DFT results

Task: estimate the DFT (r2SCAN) result for substitutional iodine on the selenium site (site 2 of 2) in ordered ZnSe0.5Te0.5 in Cm, No. 8 (25% I doping).
Answer: lattice parameter a 14.09 Å, b-axis length 4.301 Å, c 7.311 Å, mean distance between the dopant and its 4 nearest neighbours 2.868 Å and atomic volume change ΔΩ/Ω0 6.763 %

Task: estimate the DFT (LDA) result for a 2D sheet of Fe2Te in P-3m1, No. 164 (number of layers: 2).
Answer: average DOS within approximately ±0.2 eV of the Fermi level 0.846 states/eV per atom, near-EF spin polarization 14.32 %, largest on-site spin moment 2.042 μ_B, magnetocrystalline anisotropy energy (MAE, easy axis positive) 0.196 meV atom⁻¹, E_MCA/A of the film (> 0 for easy axis) 2.920 mJ/m² and orbital magnetic moment of the most magnetic element 0.031 μ_B

Q: What does hybrid DFT (HSE06) give for NbW2Ge2Si4 in Fmm2, No. 42?
A: The average DOS within approximately ±0.4 eV of the Fermi level is 0.181 states/eV per atom.

Task: estimate the DFT-PBEsol result for an ordered Mg0.5Zn0.5O(1 0 0) slab in Pmma, No. 51 (14.8 Å thick film).
Answer: surface energy γ 0.88 J/m2

Q: What does DFT (r2SCAN) give for BaAs3 in C2/m?
A: The shear modulus (VRH average) is 21.38 GPa, the aggregate Young's modulus Y (VRH) is 54.25 GPa, the VRH Poisson's ratio is 0.269, the longitudinal wave velocity of the polycrystalline aggregate is 3.575 km/s, the shear sound speed (polycrystalline) is 2.011 km/s and the θD from the mean sound velocity is 218.3 K.

Q: What does hybrid DFT (HSE06) give for a SrAu6Si(11-20) slab in R-3m, No. 166 (10.1 Å thick film) (remark: doubtful: it includes the strain energy of another functional's geometry)?
A: The surface energy γ is 0.82 J/m2.

Task: estimate the PET-MAD-S 1.6 (machine-learned potential) result for CaPtAl2 in R3m.
Answer: average volume per atom 21.5 Å^3/atom

Task: estimate the DFT (r2SCAN) result for substitutional germanium on the tin site in Y3RhPd2Sn3 in P31m, No. 157 (substituted fraction x = 1/9).
Answer: ΔE_sub 0.16 eV

Q: What does DFT-PBEsol give for Sb substituting for Se (next to 3 Mg and 1 Zn) in Mg2CdZn2Se5 in Imm2 (10% Sb) (remark: doubtful)?
A: The total magnetic moment per cell is 0.333 μ_B and the largest on-site spin moment is 0.076 μ_B.

Task: estimate the DFT-PBEsol result for Ge substituting for Bi (9-fold site) in Ca5Bi3O in Fmmm (1 in 12).
Answer: lattice parameter a 11.41 Å, b-axis length 11.84 Å, c 14.54 Å, mean distance between the dopant and its 9 nearest neighbours 3.173 Å and atomic volume change ΔΩ/Ω0 -1.400 %

Task: estimate the DFT-PBEsol result for an AgZn2Ga(11-20) slab in R3m, No. 160 (4.4 Å thick film).
Answer: average nearest-neighbor distance 2.588 Å, height difference between the highest and lowest nuclei in the film 2.983 Å and shortest interatomic contact 2.575 Å

Q: What does rVV10 give for substitutional strontium on the indium site in InSiTe3 in P-31m, No. 162 (12.5% Sr doping)?
A: The theoretical energy of the lowest unoccupied state relative to the highest occupied state is 0.000 eV.

Task: estimate the DFT (r2SCAN) result for the (010) surface of Hf6VZn5 in Cmmm (6.9 Å film) (remark: doubtful).
Answer: surface energy γ 1.84 J/m2

Task: estimate the DFT-PBEsol result for CaYAsS in R3m, No. 160.
Answer: shear modulus (VRH average) 45.68 GPa, aggregate Young's modulus Y (VRH) 111.5 GPa, C11 127.2 GPa, C12 34.40 GPa, C13 41.19 GPa and C33 110.9 GPa

Q: What does DFT (r2SCAN) give for Cs2ZnSnTe4 in I-42m?
A: The conduction-band effective mass is 0.44 m0.

Q: What does MACE-MPA-0 (machine-learned potential) give for CaZn3Ga in I4mm, No. 107 (remark: without LO-TO splitting)?
A: The top zone-centre optical mode is 178 cm^-1.